crystal	space group	system	method	remark	isotropic ²⁹Si hyperfine coupling a [MHz]	axial ²⁹Si hyperfine coupling b (A∥ = a + 2b) [MHz]
4H-SiC	P6_3mc, no. 186	Hg-on-Si substitution, 4H polytype, charge +1, spin 3/2, on the hexagonal site of Si, about C3v symmetry, nucleus: Si with 4 C at 1.86 to 1.88 Å, 1.86 Å from the atom with the most spin, mean of 3 alike, the lower in isotropic coupling's size of 2 such	r²SCAN on HSE06 geometries	the isotropic part lacks core polarization	5.64	-0.24
Si	-	pair made of Se at a substitutional site and interstitial O, charge +1, spin 1/2, about Cs symmetry, nucleus: Si with 1 O at 1.60 Å, 2 Si at 2.32 Å and 1 Se at 2.44 Å, 4.09 Å from the atom with the most spin	PBEsol on HSE06 geometries	probably depends on the cell's size; the isotropic part lacks core polarization	-13.3	-5.17